Formula  Space group  Theory  Maximum phonon frequency [1/cm]  Highest Γ-point LO phonon wavenumber [1/cm]
B1 O4 Sr1 Y1  P2$_{1}$/m, no. 11  r2SCAN meta-GGA  1055  1055